{"compound": "CuSr2Ge", "space_group": "Amm2", "method": "DFT-PBEsol", "heat of formation [eV/atom]": -0.34}
{"compound": "SnPb4S3Te2", "space_group": "Imm2", "method": "DFT-PBEsol", "heat of formation [eV/atom]": -0.41}